Simulation summary

SrCaRu₂O₆ (P4/mmm, tetragonal) was studied in SCAN (remark: doubtful), where its formation energy equals -1.97 eV per atom.
YNiMn (Pmma, orthorhombic) was studied in HSE (remark: doubtful: it includes the strain energy of another functional's geometry), where its formation energy equals 0.65 eV per atom.
Within r²SCAN-L, LiY₂Cu₂ (P4/mbm, tetragonal) (remark: doubtful: it includes the strain energy of another functional's geometry) is found to have a formation energy of -0.16 eV per atom.
BaCuZn₂ (R3m, rhombohedral) was studied in AM05, where its formation energy equals -0.12 eV per atom.
Na₄AuI₂Cl (P1̄, triclinic) was studied in PET-MAD-S 1.6 (machine-learned potential), where its formation energy equals -1.32 eV per atom.
Within r²SCAN, CuPt2CoAl4 (Cmmm) is found to have a formation energy of -0.70 eV per atom.
Ti3Ir2NiPb2Si (Amm2) was studied in GGA-PBEsol, where its formation energy equals -0.39 eV per atom.
Mn2Cr3AlS8 (R-3m) was studied in r²SCAN+rVV10, where its formation energy equals -1.22 eV per atom.
Within mBEEF, HfPd₂Cu (P4/mmm, tetragonal) is found to have a formation energy of -0.56 eV per atom.
Pb3Sn2ZnTe6 (C2/m) was studied in MACE-MPA-0 (machine-learned potential), where its formation energy equals -0.33 eV per atom.
Sr₃Sb₂O₈ (R3̄m, rhombohedral) was studied in LDA (remark: doubtful: it includes the strain energy of another functional's geometry), where its formation energy equals -2.35 eV per atom.
Sc₅Hf₃As₈ (R3̄m, rhombohedral) was studied in SevenNet-l3i5 (machine-learned potential), where its formation energy equals -1.24 eV per atom.
Mg₂ZrGeO₆ (R3, rhombohedral) was studied in GGA-PBEsol, where its formation energy equals -2.70 eV per atom.
Zr₄RuPd (P4/mmm, tetragonal) was studied in mBEEF (remark: doubtful: it includes the strain energy of another functional's geometry), where its formation energy equals -0.51 eV per atom.
Within r²SCAN+D3(BJ), LaAg₃O₄ (Pm3̄n, cubic) is found to have a formation energy of -1.26 eV per atom.
Within GGA-PBEsol, Au₇Ni₂In₂ (Immm, orthorhombic) is found to have a formation energy of -0.06 eV per atom.